Simulation summary

DFT-r2SCAN run on GaP [F-43m], Ga vacancy at the P core of the Lomer edge dislocation, Burgers vector 1/2⟨110⟩, line along ⟨110⟩, glide plane (001), core structure: 5/7 ring, one defect per 15.4 Å of line (remark: the crystal between the cell's cores is strongly sheared) finished: distance of its best site from the core's centre (charge -1) = 2.8 Å, excess Voronoi volume of its best site in the clean core (charge -1) = -6.3 %
DFT-r2SCAN run on SiC [P63mc], interstitial C at the Si core of the Frank partial of vacancy type, 4H polytype, Burgers vector 1/4[0001], line along ⟨11-20⟩, fault plane (0001), lowest core structure found, one defect per 12.3 Å of line finished: distance of its best site from the core's centre (charge 0) = 1.5 Å, excess Voronoi volume of its best site in the clean core (charge 0) = 9.1 %